Simulation summary

At the rev-vdW-DF2 level, a neutral missing boron atom in CaCuBN (P4/nmm) (32-atom supercell) shows a near-Fermi-level density of states (DOS, window half-width ≈ 0.4 eV) of 0.262 states/eV per atom.

At the HISS level, a neutral missing palladium atom (10-fold site) in Pd6Sn2P (P31m) (27-atom supercell) shows a near-Fermi-level density of states (DOS, window half-width ≈ 0.4 eV) of 0.219 states/eV per atom.

According to r2SCAN meta-GGA, Tl substituting for Ga in TaZn2Ga4 (I4/mmm) (1 in 16) has a near-Fermi-level density of states (DOS, window half-width ≈ 0.4 eV) of 0.341 states/eV per atom.

According to r2SCAN meta-GGA, a neutral fluorine self-interstitial in CsPd2F5 (C2/m) (32-atom supercell) (remark: doubtful: the cells may differ in a second way, such as a distortion that only some of them made, so their differences needn't come from the stated change) has a near-Fermi-level density of states (DOS, window half-width ≈ 0.4 eV) of 0.431 states/eV per atom.